Simulation summary

## PtV$_{2}$P$_{2}$Br$_{2}$ in C2/m, No. 12, uniaxially strained by -2% along [100]
GGA-PBE results
near-Fermi-level density of states (DOS, window half-width ≈ 0.2 eV): 0.549 states/eV per atom
E(ε) − E(0): 3.214 meV per atom
applied uniaxial stress (σ > 0 for tension): -2.589 GPa

## RbPdCoF$_{5}$ in Imma, No. 74
r²SCAN results
net magnetic moment μ: 0.36 μ_B/atom

## zinc-blende AlP in F-43m, on the lattice of GaP
GW (G₀W₀@PBE) results
calculated band-gap energy: 2.28 eV
experimental value: unstrained AlP (F-43m): band gap 2.45 eV (300 K)

## Ga2AlAs3 in Imm2
GW (G₀W₀@PBE) results
calculated direct band gap: 1.484 eV